When the Si_Zr–F_O center in baddeleyite (ZrO2) (charge 0, spin 1/2, on the O site with 4 Zr at a mean 2.21 Å, about C1 symmetry, nucleus: Zr with 7 O at 2.05 to 2.28 Å, 3.43 Å from the atom with the most spin) is calculated with DD-PBE0 on HSE06 geometries (remark: this charge is never the stable one), the e²qQ/h (⁹¹Zr) is -18.4 MHz and the net spin within the atom's Voronoi cell is 0.011 electrons.